Simulation summary

compound; space group; method; mean atomic volume [A^3/atom]
ZrSSe; P3m1; PBE+D3(BJ); 23.1
hexagonal Co2Ge; P63/mmc; r2SCAN meta-GGA; 11.2